Computed values

* Li2PtF6 (lithium hexafluoroplatinate(IV)) (space group P42/mnm), biaxially strained by +1% in the (001) plane: DFT (PBEsol) (remark: doubtful) CBM effective mass 2.23 mₑ
* SnO, sheet: DFT (r2SCAN) CBM effective mass 0.51 mₑ